DFT results

According to DFT-HSE06, the N_{O}–C_{O} complex in quartz (SiO2) in P3221, #154 has a metastable (+2/+1) double donor level above the valence band of 0.35 eV and a metastable (+2/+1) double donor level below the conduction band of 7.43 eV. According to DFT-r2SCAN, Sc3Mg2(001) in P4/mmm, #123 (Mg-terminated, with Sc and Sc beneath) has an E_vac − E_F of 3.49 eV.